{"compound": "ZrSnS2Se2", "system": "2D sheet, -0.5% biaxial strain in its plane", "method": "PET-MAD-S 1.6 (machine-learned potential)", "energy relative to the unstrained cell [meV/atom]": 0.535, "mean in-plane stress, positive in tension [N/m]": -0.421}
{"compound": "ordered HgS0.5Se0.5", "space_group": "P3m1, trigonal", "system": "-3% biaxial strain in the (0001) plane, other dimensions held", "method": "SevenNet-0 (machine-learned potential)", "energy relative to the unstrained cell [meV/atom]": 17.16, "mean in-plane stress, positive in tension [GPa]": -3.347}
{"compound": "ordered Sn0.375Ge0.625", "space_group": "Pm, monoclinic", "system": "-0.5% biaxial strain in the (001) plane", "method": "GFN1-xTB (tight binding)", "energy relative to the unstrained cell [meV/atom]": 0.182, "mean in-plane stress, positive in tension [GPa]": 0.353}
{"compound": "ordered Mg0.25Zn0.75S", "space_group": "P3m1, trigonal", "system": "-0.75% biaxial strain in the (0001) plane", "method": "PBEsol", "energy relative to the unstrained cell [meV/atom]": 1.000, "mean in-plane stress, positive in tension [GPa]": -1.071}
{"compound": "GeSi2N4", "space_group": "Cc", "system": "-0.5% biaxial strain in the (010) plane", "method": "GFN1-xTB (tight binding)", "energy relative to the unstrained cell [meV/atom]": 0.630, "mean in-plane stress, positive in tension [GPa]": -1.817}
{"compound": "ZrWMo4N6", "space_group": "P3m1", "system": "+1.2% uniaxial strain along [1-100]", "method": "PET-MAD-S 1.6 (machine-learned potential)", "energy relative to the unstrained cell [meV/atom]": 1.481, "uniaxial stress, positive in tension [GPa]": 3.812}
{"compound": "PtCoO2", "space_group": "R-3m", "system": "-4.5% uniaxial strain along [11-20], other dimensions held", "method": "PBEsol", "remark": "doubtful", "energy relative to the unstrained cell [meV/atom]": 27.91}
{"compound": "HfO2", "space_group": "Pca21, orthorhombic", "system": "-2.4% uniaxial strain along [010]", "method": "PBE", "energy relative to the unstrained cell [meV/atom]": 6.710, "uniaxial stress, positive in tension [GPa]": -7.542}
{"compound": "TiSnF8", "system": "sheet, +1% biaxial strain in its plane", "method": "PBE", "energy relative to the unstrained cell [meV/atom]": 1.898, "mean in-plane stress, positive in tension [N/m]": 1.010}
{"compound": "4H-ZnS", "system": "+1.6% biaxial strain in the (0001) plane", "method": "PBE", "energy relative to the unstrained cell [meV/atom]": 4.405, "mean in-plane stress, positive in tension [GPa]": 2.147}
{"compound": "Bi3SbTe6", "space_group": "Pm, monoclinic", "system": "+3% biaxial strain in the (001) plane", "method": "SevenNet-0+D3(BJ) (machine-learned potential)", "energy relative to the unstrained cell [meV/atom]": 7.320, "mean in-plane stress, positive in tension [GPa]": 1.125}
{"compound": "wurtzite InSb", "system": "+0.8% uniaxial strain along [1-100]", "method": "PBE", "energy relative to the unstrained cell [meV/atom]": 0.329, "uniaxial stress, positive in tension [GPa]": 0.393}